Simulation summary

formula, space group, theory, E_form [eV atom⁻¹]
SnMoO4, I41md, r²SCAN+U, -1.99
Ca2Sc2O5, "P21/m, No. 11", r²SCAN, -3.56